First-principles data

near-interface oxygen vacancy in a-La2O3/a-SiO2, interface 2, depth 4.0 Å into a-La2O3, 4 lanthanum neighbors / HISS (remark: one site in one model; the glass itself may hold the carrier; the same calculation in HSE06 missed its lab check) / transition level above valence band of amorphous La2O3 (0/-1) 4.86 eV
clean AlN(10-10), surface Al atom (bonded to 3 N, and to Co of the adsorbate; 0.1 Å above the adsorbate-free surface's top heavy atom) beside reacted dicobalt hexacarbonyl tert-butylacetylene (rearranged), surface coverage 0.59 nm⁻² / PBEsol ΔSCF on r2SCAN+rVV10 geometries (remark: its lab check passed, but had no case like this; its calibration, in a metal, may not carry over; other products may be lower) / core-level Al 2p3/2 binding energy (from the vacuum level of the adsorbate-free surface, calibrated to one measured line) 78.47 eV
hydroxyl-covered monoclinic HfO2(001) with a bridging OH density of 7.6 × 10¹⁴ cm⁻², surface O atom (bonded to 2 Hf, and to Hf of the adsorbate; 0.1 Å below the adsorbate-free surface's top heavy atom; one of 2 alike) beside the adsorbed product of the step O-H* + O-Hf(C5H5)(NMe2)2* → (O)2Hf(C5H5)(NMe2)* + HNMe2 (earlier: HfCp(NMe2)3 binds at O-H and loses NMe2 as HNMe2), surface coverage 0.95 nm⁻² / HSE06 ΔSCF on r2SCAN+rVV10 geometries (remark: its lab check passed, but had no case like this; the product may have lower forms) / core-level O 1s binding energy (from the vacuum level of the adsorbate-free surface, calibrated to one measured line) 535.02 eV / core-level O 1s binding-energy shift (relative to the substrate's own line) -0.29 eV
AlIr in #221, Zn diffusion via vacancies, substituting for Al, as a complex with a vacant Al site / PBEsol on r2SCAN geometries (remark: not checked against measurements; an upper bound; activation energies built on it missed their lab check) / migration barrier (in all three dimensions) 2.38 eV / top of the highest hop in which the guest moves (above the lowest guest-vacancy pair) 1.99 eV
SiH2Cl2(ads) → SiHCl2(ads) + H(ads) on Mo3Si(110) (Si termination, I precoverage 5.9 nm⁻²), slab area 1.35 × 10⁻¹⁴ cm² per cell / optB88-vdW//rev-vdW-DF2 (remark: the same calculation in rev-vdW-DF2 missed its lab check on clean surfaces' barriers; it binds differently on the clean surface) / energy of the transition state less that on the clean surface, both relative to the gas 2.12 eV
(101)-oriented alpha-cristobalite SiO2 with 4.9 Q3 Si-OH surface sites per nm², band of the bend of OH bonded to Hf and Si (one mode per cell) at the reacting site after the step Hf-O-H* + SiH(NMe2)3 → Hf-O-SiH(NMe2)2* + HNMe2 (earlier: HfCl4 binds at O-H and loses Cl as HCl, then H2O replaces the grafted group's Cl with OH, releasing HCl (three times)), computational cell 1.6 nm² in area / r2SCAN+rVV10 (remark: the product may have lower forms) / share of the named motion in the band 73 %
interstitial H near the interface of SiO2 on relaxed Si0.25Ge0.75(001), 1.0 Å into the amorphous SiO2 from interface 2, bonded to 1 Ge + 1 Si at charge +1, bonded to 1 Si at charge -1 / HISS (remark: one site in one model; shallow levels aren't counted; its depth differs with its charge) / stable charge with the Fermi level at the VBM of Si0.25Ge0.75 1 e / stable charge with the Fermi level at the CBM of Si0.25Ge0.75 -1 e
reactant complex of the gas-phase protolysis ScCp2Cl + HCl → ScCpCl2 + CpH, in the singlet electronic state / ωB97X-D3(BJ) / H-C distance (bond that the reaction forms) 3.30 Å / H-C Mayer bond order (bond that the reaction forms) 0.00
CW2 in #162, Zn_W / PBEsol on r2SCAN geometries (remark: not checked against measurements) / solution energy (against bulk Zn and bulk W) 1.37 eV
O-site vacancy in a low-density amorphous InGaZnO4 model (4.75 g/cm³), 168-atom cell, configuration 5 / HISS + transition-state theory with r2SCAN prefactors (remark: a learned potential made the glass; not checked against measurements; corrected for the glass's own relaxation) / log10 of the defect's diffusivity in cm²/s (at 100 °C, Fermi level at the conduction band minimum, with trapping at charge 0) -33.6 / log10 of the defect's diffusivity in cm²/s (at 200 °C, Fermi level at the conduction band minimum, with trapping at charge 0) -26.6 / log10 of the defect's diffusivity in cm²/s (at 300 °C, Fermi level at the conduction band minimum, with trapping at charge 0) -22.1 / log10 of the defect's diffusivity in cm²/s (at 400 °C, Fermi level at the conduction band minimum, with trapping at charge 0) -19.0
Si–C bond cleavage in the SiC or SiCO cluster model SiF3-CH2SiH3 by NH2O⁻ in aqueous solution, microsolvated by 3 extra waters, 1 mol/L etchant, associative route / ωB97M-V/SMD//B3LYP-D4 (remark: this method missed its lab check) / electronic energy of the fourth transition state relative to the separated reactants (H transfer) -15.4 kJ/mol / electronic energy of the fourth intermediate relative to the separated reactants (adduct) -113.4 kJ/mol / electronic energy of the fifth transition state relative to the separated reactants (Si-C breaks and H transfer) -22.0 kJ/mol / electronic energy of the product complex relative to the separated reactants -208.7 kJ/mol
HfO4Zr in #7, La_Zr-La_Zr pair, polar orthorhombic phase, Hf and Zr in alternate (001) planes, charge -1, spin 1/2, about C1 symmetry, nucleus: O with 2 Hf at 2.08 to 2.13 Å and 2 La at 2.30 to 2.39 Å, 4.59 Å from the atom with the most spin / HSE06 (remark: this charge is never the stable one) / net p spin on the atom (in its PAW sphere) 0.016 electrons
Si(100)-(2×1), with one NH2 and one H on each dimer, and every NH2 on the same side of the row, etch step (*Si)2(*SiH)Si(NH2) + HCl(g) → (*Si)2(*SiH)SiCl + NH3(g) (HCl replacing NH2), 1.18 nm² cell / HSE06-D3(BJ)//r2SCAN+rVV10 with a CCSD(T) cluster correction (remark: r2SCAN+rVV10 missed its lab check on barriers; a higher saddle may lie on the way; a proton is already shared or passed in the adsorbed state; the saddle covers only a later part of the step) / activation barrier (from the adsorbed state) 0.32 eV
reaction Ru(chd)(CO)3* → Ru(chd)(CO)2* + CO* on Ru(10-15) precovered with 5.9 O per nm², 1.69 nm² cell, chd: 1,3-cyclohexadiene / RPBE//rev-vdW-DF2 (remark: the layer rearranges into a higher form than its reference, and a lower one may exist; the search may have missed a lower arrangement of the layer; it binds differently on the clean surface; the top lies below the separated reactants or products) / energy of the transition state less that on the clean surface, both relative to the gas 1.49 eV
wurtzite GaN in #186, F_i-Mg_Ga pair, charge 0, Cs symmetry, local vibrational mode: the highest of 6, mainly a stretch of N-F / r2SCAN / isotope shift of the harmonic wavenumber (²⁶Mg in place of ²⁴Mg at the defect's Mg) -0.7 cm-1 / isotope shift of the harmonic wavenumber (¹⁵N in place of ¹⁴N at an N 1.50 Å from the defect's F) -9.6 cm-1
gaseous RuO2F2, name: difluorodioxoruthenium / binary-encounter-Bethe (BEB) theory on G0W0 levels//ωB97X-D3(BJ) (remark: not checked against measurements) / total electron-impact ionization cross section at 12 eV 0.0361 Å² / total electron-impact ionization cross section at 15 eV 0.303 Å² / total electron-impact ionization cross section at 20 eV 1.88 Å² / total electron-impact ionization cross section at 30 eV 4.81 Å² / total electron-impact ionization cross section at 50 eV 7.86 Å² / total electron-impact ionization cross section at 70 eV 9.08 Å²